First-principles data

NbCr2Pd9 (P4/mmm), neutral Pd vacancy (site 3 of 4), 48-atom cell; EV93; N(E) within ~0.4 eV of EF 0.850 states/eV per atom; electron spin polarization in an energy window around EF 51.62 %; total spin magnetic moment of the cell 25.79 μ_B; maximum local spin moment 3.257 μ_B